We ran PBEsol ΔSCF on r2SCAN geometries on the Ge_La–Al_La complex in hexagonal lanthanum(III) oxide in P-3m1, No. 164 (charge -3, atom: Ge with 2 O at 1.96 to 2.09 Å and 1 La at 3.24 Å, part of the defect) (remark: such values missed their lab check) and found that its Ge 2p core-level binding energy shift relative to substitutional Ge on the La site in charge state +1 is -2.46 eV.
We ran r2SCAN ΔSCF on HSE06 geometries on a Ge atom (bonded to 3 Si at 2.40 to 2.67 Å and 1 Ge at 2.52 Å; 2.1 Å from the defect's centre; 6.0 Å into the Si0.5Ge0.5 from the interface) at a Ge vacancy (charge -2; 4.9 Å into the Si0.5Ge0.5 from the interface) in a stack of pseudomorphic Si0.5Ge0.5/Si(001) (remark: atoms' shifts narrowly missed their lab check; one small model of the interface) and found that its Ge 2p XPS peak shift towards higher binding energy from the mean peak position inside defect-free Si0.5Ge0.5 is -0.89 eV.